When a v_In⁰ center (next to 2 Ge and 4 S) in In₄GeS₃ (I4/mmm) (32-atom supercell, elemental reference states) is calculated with r²SCAN, the E_form is 0.83 eV.
When PbN3Cl (P21/m) is calculated with HSE06, the theoretical maximum gap around the Fermi energy is 3.884 eV and the theoretical E_LUMO − E_HOMO is 3.884 eV.
We ran r²SCAN on a neutral Mo vacancy (next to 6 Te) in WMoS2SeTe (P3m1) (36-atom cell) and found that its theoretical E_LUMO − E_HOMO is 0.000 eV.
We ran r²SCAN on GaNbO₄ (P2/c) and found that its electron band mass is 1.08 m_e.
When a Cr_Ti center in HfTi₂N (Cmmm) (sublattice concentration 1/18) is calculated with PBEsol, the average DOS within approximately ±0.4 eV of the Fermi level is 0.558 states/eV per atom.
We ran HISS on Ag₁₀Au₂AlSn₃ (Pmm2) (pair in the close arrangement) (remark: doubtful: it includes the strain energy of another functional's geometry) and found that its defect pairing energy (negative when pairing is favourable) is 0.119 eV.
We ran HSE12s on an Au_Pd center in PdAg₅ (Cmmm) (sublattice concentration 1/6) (remark: doubtful) and found that its average DOS within approximately ±0.4 eV of the Fermi level is 0.234 states/eV per atom.
When MgAl₆HfN₈ (C2/m) is calculated with WC, the theoretical maximum gap around the Fermi energy is 1.345 eV and the theoretical E_LUMO − E_HOMO is 1.345 eV.
When SrPdSn3 (I4mm) is calculated with r2SCAN+SOC, the average DOS within approximately ±0.4 eV of the Fermi level is 0.307 states/eV per atom.
When Mn₂IrAl (F-43m) is calculated with HSE06, the average DOS within approximately ±0.2 eV of the Fermi level is 0.215 states/eV per atom, the spin polarization near the Fermi level is 38.37 % and the largest on-site spin moment is 4.161 Bohr magnetons.
We ran MVS on CaZnAsCl (R-3m) and found that its theoretical E_g^dir is 2.198 eV.
When a (100) slab of NbMo₂Al₈ (thickness: approx. 14 Å, indexing: ordered cell, substitution: Co for outermost Al) is calculated with PBEsol, the theoretical VBM–CBM gap is 0.00 eV.
When Zr₃In (I4/mmm) is calculated with r²SCAN, the average DOS within approximately ±0.4 eV of the Fermi level is 0.881 states/eV per atom.
When a v_Na⁰ center (site 1 of 2) in Na₂SrPbCl₆ (R3) (40-atom supercell, elemental reference states) is calculated with PBEsol, the E_form is 4.46 eV.
We ran SCAN on NaGeP (R3m) and found that its theoretical maximum gap around the Fermi energy is 0.865 eV and its theoretical E_LUMO − E_HOMO is 0.865 eV.
When Hf3Ni2Si3Ge (Cm) is calculated with PET-OMat-S (machine-learned potential), the S-wave velocity of the polycrystalline material is 2.854 km s⁻¹ and the Debye temperature (elastic) is 381.1 K.
We ran r²SCAN on a Cd_Au center in Sc₃PtAu₂In₃ (P31m) (sublattice concentration 1/6) and found that its lattice constant a is 7.645 Å, its cell parameter along the c axis is 3.589 Å, its mean distance between the dopant and its 9 nearest neighbours is 2.978 Å and its relative change in mean atomic volume is 0.915 %.
When C substituting for As in Sr2CaNAs (Imma) (1 in 6) is calculated with HLE16, the total spin moment per cell is 1 Bohr magnetons and the largest on-site spin moment is 0.840 Bohr magnetons.
When TiIrPt (P6₃/mmc) is calculated with MACE-MPA-0 (machine-learned potential), the E_f is -0.77 eV atom⁻¹.
When a Fᵢ⁰ center in Hg₂Zn₂Se₃Te (P-4m2) (supercell of 32 atoms) is calculated with HSE06, the theoretical maximum gap around the Fermi energy is 0.369 eV, the theoretical E_LUMO − E_HOMO is 0.000 eV and the largest on-site spin moment is 0.165 Bohr magnetons.
When Ba₄HfRu₃O₁₂ (R-3m) is calculated with MACE-MPA-0 (machine-learned potential), the elastic stiffness constant C44 is 23.51 GPa, the ν_VRH is 0.338, the polycrystalline longitudinal sound velocity is 4.806 km s⁻¹, the S-wave velocity of the polycrystalline material is 2.379 km s⁻¹ and the Debye temperature (elastic) is 325.8 K.
We ran PBEsol on SbTeS (P-1) and found that its theoretical VBM–CBM gap is 0.00 eV.
When a v_Rh⁰ center in Li₂CuRhO₄ (P2/m) (32-atom supercell, elemental reference states) is calculated with r2SCAN+D3(BJ), the E_form is 3.37 eV.
We ran r²SCAN on the (100) surface of Cs2PtHgBr6 (I4/mmm) (11.7 Å film) and found that its E_vac − E_VBM is 5.85 eV.
We ran r²SCAN on a Pb_Al center in high-temperature hexagonal BaAl₂O₄ (x_Pb = 25%) and found that its total spin moment per cell is 1 Bohr magnetons and its largest on-site spin moment is 0.218 Bohr magnetons.
We ran LDA on a Sn_Ge center in Ge₂N₂O (Cm) (sublattice concentration 1/12) (remark: doubtful: it includes the strain energy of another functional's geometry) and found that its substitutional energy is 0.99 eV.
We ran r²SCAN on Ca₃AuSn₃Ge₂ (P-62m) and found that its volume per atom is 24.7 Å³ per atom.
We ran HSE06 on a La_Pd⁰ center (site 1 of 3) in La₂Pd₄Zn₃In (P-4m2) (supercell of 30 atoms) and found that its average DOS within approximately ±0.4 eV of the Fermi level is 0.535 states/eV per atom.
When a two-dimensional crystal of PbSnSe₂ (R3m) (layer count 1) is calculated with r2SCAN+rVV10 (remark: doubtful), the electron affinity (EA) is 5.01 eV.
When the (001) surface of Ir8Rh2Co (C2/m) (11.6 Å film) is calculated with BLYP, the average DOS within approximately ±0.2 eV of the Fermi level is 1.351 states/eV per atom, the spin polarization near the Fermi level is 2.98 % and the largest on-site spin moment is 1.245 Bohr magnetons.
When a (001) film of Ir6NiGa5 (about 13 Å thick ({110} on the underlying cubic axes), with Al for the outermost Ga) is calculated with HSE06, the average DOS within approximately ±0.2 eV of the Fermi level is 0.231 states/eV per atom, the spin polarization near the Fermi level is 6.46 % and the largest on-site spin moment is 1.291 Bohr magnetons.
When Ti₂Ru₅Al₃ (P2/m) is calculated with PBEsol, the average DOS within approximately ±0.2 eV of the Fermi level is 0.633 states/eV per atom, the Voigt–Reuss–Hill shear modulus is 108.7 GPa, the isotropic Young's modulus in the Voigt–Reuss–Hill (VRH) scheme is 280.9 GPa, the ν_VRH is 0.292, the polycrystalline longitudinal sound velocity is 6.661 km s⁻¹ and the S-wave velocity of the polycrystalline material is 3.607 km s⁻¹.